DFT results

Q: What does LDA give for YCo2Ir3 (space group Cmmm) (remark: doubtful: it includes the strain energy of another functional's geometry)?
A: The ΔH_mix relative to YCo₅ (P6/mmm) and YIr₅ (P6/mmm) is -56.79 meV/atom.